| Formula | Symmetry | Theory | Static dielectric constant |
|---|---|---|---|
| ScInO3 | R3c | GGA-PBEsol | 16.2 |
| CdZnC2O6 | R-3 | GGA-PBE | 10.4 |
| AlGaO3 (aluminum gallium oxide) | R-3 | GGA-PBEsol | 12.4 |